DFT results

| compound | system | functional | remark | electron transfer from the bottom layer to the top layer [×10¹² cm⁻²] |
|---|---|---|---|---|
| a bilayer of H-WSTe (S-W-Te from the bottom) on H-WSTe (Te-W-S from the bottom) in AbA BcB stacking | sites lettered from the bottom, anions in capitals | r²SCAN+rVV10 | not checked against measurements | 2.50 |